According to HSE06@PBE, AlGaP₂O₈ [No. 5] (superlattice, 1/1 stacking) has a theoretical band-gap energy of 7.1 eV. According to MS2, an atomically thin sheet of cobalt ditelluride (bilayer, parallel stacking, Te over Co) has a theoretical band-gap energy of 0.0 eV. According to PBE+D3(BJ), HfZrSeTe₃ [No. 156] (superlattice, 1/1 stacking) has a theoretical band-gap energy of 0.0 eV. According to PBEsol, NbWAl₁₀ [No. 149] (superlattice, 1/1 stacking) has a theoretical band-gap energy of 0.0 eV. According to PBEsol, PdPtAs₄ [No. 2] (superlattice, 1/1 stacking) (remark: doubtful: the k-points may have missed a band edge, or a crossing of bands) has a theoretical band-gap energy of 0.3 eV. At the HSE03 level, a sheet of SnSSe (two layers, parallel, S over S) shows a theoretical band-gap energy of 1.3 eV. According to PW91, tin diselenide [No. 122] (remark: doubtful: it relaxed to a cell whose proportions differ from the given one's by over 8%) has a theoretical band-gap energy of 1.3 eV. In experiments on SnSe2 (P-3m1), the band gap is 1.02 eV. At the r2SCAN0 level, Ge₂STe [No. 8] shows a theoretical band-gap energy of 1.5 eV. At the r2SCAN+rVV10 level, an atomically thin sheet of molybdenum disulfide (bilayer, 180° twist, S on top of Mo) shows a theoretical band-gap energy of 1.3 eV. At the PBE+D3(BJ) level, MoWS₂Te₂ [No. 156] (superlattice, 2/2 stacking) shows a theoretical band-gap energy of 0.4 eV. According to GW (G₀W₀@PBEsol), cristobalite-type boron phosphate [No. 82] has a theoretical band-gap energy of 10.5 eV. At the RPBE level, Zr₂Ti₂NbWN₆ [No. 156] (superlattice, 1/1 stacking) shows a theoretical band-gap energy of 0.0 eV.